Calculated properties

amorphous In-Ga-Zn oxide (In:Ga:Zn = 4:1:1), O atom (bonded to 4 In at 2.08 to 2.31 Å), defect-free, quenched sample 2 by LAK on r2SCAN geometries (remark: such values missed their lab check; a learned potential made the glass) -> C_Q (e²qQ/h) of ¹⁷O -1.67 MHz
amorphous InGaZnO_x (In/Ga/Zn molar ratio 1/4/1), O atom (bonded to 2 In and 1 Ga at 1.85 to 2.17 Å), quenched sample no. 1, free of defects by DFT-r2SCAN (remark: such values missed their lab check; a learned potential made the glass) -> C_Q (e²qQ/h) of ¹⁷O 5.91 MHz, quadrupolar asymmetry parameter η_Q 0.49
amorphous InGaZnO4 of low density (5.24 g/cm³), O atom (bonded to 3 In and 1 Ga; 3.18 Å from the defect) at interstitial H (charge +1; as a hydroxyl; nearest metals In at 2.6 Å, In at 2.7 Å, In at 2.7 Å, Zn at 2.7 Å and Zn at 3.6 Å) by LAK on r2SCAN geometries (remark: such values missed their lab check; a learned potential made the glass) -> C_Q (e²qQ/h) of ¹⁷O -2.48 MHz
indium zinc oxide (amorphous, 1 In per 3 Zn), O atom (bonded to 1 In and 3 Zn at 2.04 to 2.12 Å), quenched sample no. 3, free of defects by r2SCAN with semicore states (remark: such values missed their lab check; a learned potential made the glass) -> C_Q (e²qQ/h) of ¹⁷O -2.31 MHz
amorphous In-Ga-Zn oxide (In:Ga:Zn = 2:1:1), O atom (bonded to 1 In, 1 Ga and 2 Zn; 2.97 Å from the defect) at an O vacancy holding two H (charge +2; as one H on metal and a hydroxyl; the missing O was bonded to 2 In and 2 Zn; nearest metals Zn at 1.9 Å, In at 2.2 Å, In at 2.2 Å, Zn at 2.6 Å and Zn at 3.5 Å) by HSE06 on r2SCAN geometries (remark: such values missed their lab check; a learned potential made the glass) -> C_Q (e²qQ/h) of ¹⁷O 0.74 MHz
amorphous InGaZnO_x (In/Ga/Zn molar ratio 2/2/1), O atom (bonded to 1 In and 2 Ga at 1.85 to 2.28 Å), quenched sample no. 7, free of defects by r2SCAN with semicore states (remark: such values missed their lab check; a learned potential made the glass) -> C_Q (e²qQ/h) of ¹⁷O 5.98 MHz
indium gallium oxide (amorphous, 2 In per 1 Ga), O atom (bonded to 1 In and 2 Ga at 1.85 to 2.12 Å), quenched sample no. 1, free of defects by r2SCAN with semicore states (remark: such values missed their lab check; a learned potential made the glass) -> C_Q (e²qQ/h) of ¹⁷O 6.02 MHz
amorphous InGaZnO_x (In/Ga/Zn molar ratio 5/1/6), O atom (bonded to 2 In and 2 Zn at 2.00 to 2.19 Å), quenched sample no. 2, free of defects by HSE06 on r2SCAN geometries (remark: such values missed their lab check; a learned potential made the glass; the sign means little, as η is near 1) -> C_Q (e²qQ/h) of ¹⁷O 3.36 MHz
amorphous In-Ga-Zn oxide (In:Ga:Zn = 4:2:3), O atom (bonded to 2 In and 1 Ga; 3.92 Å from the defect) at interstitial H (charge +1; as a hydroxyl; nearest metals Zn at 2.4 Å, In at 2.5 Å, Zn at 2.5 Å, In at 2.6 Å and In at 2.6 Å) by DFT-r2SCAN (remark: such values missed their lab check; a learned potential made the glass) -> C_Q (e²qQ/h) of ¹⁷O 4.68 MHz, quadrupolar asymmetry parameter η_Q 0.60
indium gallium oxide (amorphous, 1 In per 2 Ga), O atom (bonded to 3 Ga; 3.04 Å from the defect) at an O vacancy (charge +2; the missing O was bonded to 1 In and 2 Ga; nearest metals Ga at 1.7 Å, Ga at 1.9 Å, In at 2.2 Å, In at 3.2 Å and Ga at 3.5 Å) by LAK on r2SCAN geometries (remark: such values missed their lab check; a learned potential made the glass) -> C_Q (e²qQ/h) of ¹⁷O 5.27 MHz
amorphous In-Ga-Zn oxide (In:Ga:Zn = 3:1:1), O atom (bonded to 2 In, 1 Ga and 1 Zn; 3.42 Å from the defect) at an O vacancy holding one H (charge +1; as H on metal; the missing O was bonded to 2 In and 2 Zn; nearest metals Zn at 1.8 Å, In at 2.2 Å, Zn at 2.6 Å, In at 3.1 Å and Ga at 3.1 Å) by HSE06 on r2SCAN geometries (remark: such values missed their lab check; a learned potential made the glass) -> C_Q (e²qQ/h) of ¹⁷O -2.55 MHz
Ga2O3 in the amorphous phase, O atom (bonded to 3 Ga; 3.04 Å from the defect) at an O vacancy holding one H (charge -1; as H on metal; the missing O was bonded to 3 Ga; nearest metals Ga at 1.6 Å, Ga at 1.9 Å, Ga at 2.4 Å, Ga at 3.2 Å and Ga at 3.5 Å) by LAK on r2SCAN geometries (remark: such values missed their lab check; a learned potential made the glass; metals trap two of the electrons, and in HSE06 such forms are almost never as stable as charge +1) -> C_Q (e²qQ/h) of ¹⁷O 5.08 MHz
amorphous InGaZnO_x (In/Ga/Zn molar ratio 1/3/2), O atom (of a hydroxyl; neighbours Ga at 1.97 Å (which has 4 O), Zn at 2.00 Å (4 O), Zn at 2.08 Å (4 O); H at 1.013 Å; 1.01 Å from the defect) at interstitial H (charge +1; as a hydroxyl; nearest metals Ga at 2.5 Å, Zn at 2.6 Å, Zn at 2.6 Å, Zn at 2.7 Å and Zn at 2.7 Å) by LAK on r2SCAN geometries (remark: such values missed their lab check; a learned potential made the glass; the sign means little, as η is near 1) -> C_Q (e²qQ/h) of ¹⁷O -3.78 MHz, quadrupolar asymmetry parameter η_Q 0.81
indium gallium oxide (amorphous, 1 In per 1 Ga), O atom (bonded to 1 In and 2 Ga at 1.85 to 2.09 Å) (the lower in coupling of 2 such), quenched sample no. 4, free of defects by DFT-r2SCAN (remark: such values missed their lab check; a learned potential made the glass) -> C_Q (e²qQ/h) of ¹⁷O 4.89 MHz, quadrupolar asymmetry parameter η_Q 0.49
amorphous InGaZnO_x (In/Ga/Zn molar ratio 1/2/1), O atom (bonded to 3 Ga; 3.68 Å from the defect) at an O vacancy holding one H (charge -1; as H on metal; the missing O was bonded to 1 In, 2 Ga and 1 Zn; nearest metals Ga at 1.8 Å, In at 2.0 Å, In at 2.2 Å, Zn at 2.5 Å and In at 3.2 Å) by LAK on r2SCAN geometries (remark: such values missed their lab check; a learned potential made the glass; the structure isn't a minimum in HSE06; metals trap two of the electrons, and in HSE06 such forms are almost never as stable as charge +1) -> C_Q (e²qQ/h) of ¹⁷O 4.96 MHz
indium zinc oxide (amorphous, 5 In per 1 Zn), O atom (bonded to 2 In and 2 Zn; 3.81 Å from the defect) at interstitial H (charge -1; as H on metal; nearest metals In at 1.9 Å, In at 1.9 Å, Zn at 2.8 Å, Zn at 2.9 Å and In at 3.1 Å) by LAK on r2SCAN geometries (remark: such values missed their lab check; a learned potential made the glass; usually not the lowest form at this charge; includes a lasting rearrangement of the glass) -> C_Q (e²qQ/h) of ¹⁷O -2.27 MHz
In2O3 in the amorphous phase, O atom (bonded to 4 In at 2.10 to 2.26 Å), quenched sample no. 2, free of defects by DFT-r2SCAN (remark: such values missed their lab check; a learned potential made the glass) -> C_Q (e²qQ/h) of ¹⁷O -2.22 MHz, quadrupolar asymmetry parameter η_Q 0.38
amorphous InGaZnO_x (In/Ga/Zn molar ratio 1/1/4), O atom (bonded to 2 In and 2 Zn; 3.98 Å from the defect) at interstitial H (charge -1; as H on metal; nearest metals Ga at 1.6 Å, Zn at 2.6 Å, Zn at 2.9 Å, Zn at 3.0 Å and Zn at 3.0 Å) by DFT-r2SCAN (remark: such values missed their lab check; a learned potential made the glass; usually not the lowest form at this charge) -> C_Q (e²qQ/h) of ¹⁷O -3.70 MHz, quadrupolar asymmetry parameter η_Q 0.54
amorphous InGaZnO_x (In/Ga/Zn molar ratio 10/1/1), O atom (bonded to 4 In at 2.14 to 2.24 Å), quenched sample no. 2, free of defects by HSE06 on r2SCAN geometries (remark: such values missed their lab check; a learned potential made the glass) -> C_Q (e²qQ/h) of ¹⁷O -2.64 MHz
amorphous InGaZnO_x (In/Ga/Zn molar ratio 5/1/3), O atom (bonded to 3 In and 1 Zn at 1.93 to 2.22 Å), quenched sample no. 2, free of defects by HSE06 on r2SCAN geometries (remark: such values missed their lab check; a learned potential made the glass) -> C_Q (e²qQ/h) of ¹⁷O 1.22 MHz
indium gallium oxide (amorphous, 3 In per 1 Ga), O atom (bonded to 2 In and 1 Ga; 3.01 Å from the defect) at an O vacancy (charge 0; the missing O was bonded to 1 In and 2 Ga; nearest metals Ga at 1.5 Å, In at 1.9 Å, Ga at 2.4 Å, Ga at 2.7 Å and Ga at 3.5 Å) by LAK on r2SCAN geometries (remark: such values missed their lab check; a learned potential made the glass) -> C_Q (e²qQ/h) of ¹⁷O 4.44 MHz
gallium zinc oxide (amorphous, 1 Ga per 2 Zn), O atom (neighbours Ga at 1.86 Å (which has 4 O), Zn at 1.91 Å (4 O), Zn at 1.93 Å (4 O); 2.41 Å from the defect) at interstitial H (charge -1; as H on metal; nearest metals Zn at 1.6 Å, Zn at 1.6 Å, Zn at 2.6 Å, Zn at 2.8 Å and Zn at 3.5 Å) by DFT-r2SCAN (remark: such values missed their lab check; a learned potential made the glass; usually not the lowest form at this charge; includes a lasting rearrangement of the glass) -> C_Q (e²qQ/h) of ¹⁷O 6.10 MHz, quadrupolar asymmetry parameter η_Q 0.34